Calculated properties

the reaction CCHC(C)CO* → CCHCC* + CO* on Ru(10-11)
functional: harmonic transition-state theory on r2SCAN+rVV10//rev-vdW-DF2
remark: the same calculation in rev-vdW-DF2 missed its lab check on barriers
log10 of the forward rate coefficient in s⁻¹ at 200 °C: 8.0
log10 of the forward rate coefficient in s⁻¹ at 300 °C: 9.0
log10 of the forward rate coefficient in s⁻¹ at 400 °C: 9.7
common logarithm of the rate constant of the back reaction in s⁻¹ per site, at 300 °C and unit coverages: 1.4